First-principles data

CrB-type YGe, -2.4% strain applied along the [100] axis
functional: MS-B86bl
cell volume per atom: 22.6 A^3/atom